{"compound": "AlSbSiSe", "space_group": "P3m1", "method": "MACE-MPA-0+D3(BJ) (machine-learned potential)", "Hill-averaged shear modulus GH [GPa]": 13.72, "modulus of elasticity (Hill average) [GPa]": 34.61, "elastic constant C11 [GPa]": 76.39, "elastic constant C12 [GPa]": 23.22, "elastic constant C13 [GPa]": 13.04, "elastic constant C33 [GPa]": 19.00}
{"compound": "CuAgF6", "space_group": "R-3", "system": "-1.2% biaxial strain in the (11-20) plane", "method": "DFT-PBEsol", "average volume per atom [A^3/atom]": 13.2}
{"compound": "InScY2N4", "space_group": "Cmmm", "method": "DD-RSH-CAM", "calculated min. direct gap [eV]": 1.926}
{"compound": "In2Ga3AsP4", "space_group": "Imm2", "method": "EV93", "me* [mₑ]": 0.11}
{"compound": "Al2GaInO6", "space_group": "R-3", "system": "-0.5% uniaxial strain along [0001]", "method": "DFT-r2SCAN", "lowest q = 0 optical phonon frequency ν_opt (minus sign if imaginary) [cm-1]": 125.1, "average κL at room temperature [W/m-K]": 9.372, "lattice contribution to the thermal conductivity normal to the c axis at room temperature [W/m-K]": 10.29, "lattice contribution to the c-axis thermal conductivity at room temperature [W/m-K]": 7.536, "average κL at room temperature (isotopically pure) [W/m-K]": 9.389}
{"compound": "Ta3B2", "space_group": "P4/mbm", "method": "r2SCAN+D3(BJ)+SOC", "formation energy per atom [eV/atom]": -0.76}
{"compound": "V2ZrCaO8", "space_group": "I-4m2", "method": "DD-r2SCANH+SOC", "calculated Eg [eV]": 4.84}
{"compound": "ZnLi2GeTe4", "space_group": "I-4", "method": "BLYP", "average volume per atom [A^3/atom]": 32.7}
{"compound": "InPdNb3Hf", "space_group": "P1", "method": "DFT-PBEsol", "formation energy per atom [eV/atom]": -0.20}
{"compound": "CaAlF6", "space_group": "Fm-3m", "method": "HSEsol", "calculated Eg [eV]": 0.00}
{"compound": "PtSn2Zr2S10", "space_group": "P-3m1", "system": "at 1.5 GPa", "method": "HSE06+D3(BJ)", "calculated min. direct gap [eV]": 1.768}
{"compound": "MoNa2F5", "space_group": "P4/mmm", "method": "DFT-HSE06", "remark": "not the ground state", "max. atomic spin moment ms [μB]": 1.918}